GGA-PBEsol gives PdAuIn (Imma) (same cell size and shape as NiAuIn) (remark: doubtful) a N(E) within ~0.2 eV of EF of 0.342 states/eV per atom. LDA+U gives KUF₆ (R3̄) a volume of 14.4 Å³/atom.